First-principles data

Compound	Symmetry	Functional	Remark	Formation enthalpy [eV/atom]
ordered LaAl$_{0.5}$Ga$_{0.5}$O$_3$	R$\bar{3}$	HSE06	-	-3.12
SnAgAuBaGe	C2	MS-PBEl	-	-0.52
ZnPtTi$_4$	Cmmm	PET-OMAD-S (machine-learned potential)	-	-0.45
ordered Zr$_{0.5}$Ti$_{0.5}$PtSi	P$\bar{4}$m2	LDA	-	-1.01
MgAs$_2$P$_2$	P2$_1$/c	PET-MAD-S 1.6+D3(BJ) (machine-learned potential)	-	-0.32
ZnAg$_2$GeSeTe$_3$	Cm	PBEsol	-	-0.13
Al$_4$In$_3$Sb$_7$	R3m	r2SCAN+D3(BJ)-ATM	-	-0.21
GaCuLa	C2/m	HSE06	doubtful: it includes the strain energy of another functional's geometry	-0.50
ordered Ti$_{0.5}$Zr$_{0.5}$Si	C2/m	PET-MAD-S 1.6 (machine-learned potential)	-	-0.49
SrMg$_2$SbBi	P3m1	PBEsol	-	-0.69
Sc$_2$Se	P6$_3$mc	PBEsol	-	-1.05
Pb$_2$K$_2$O$_3$	I2$_1$3	PBEsol	-	-1.28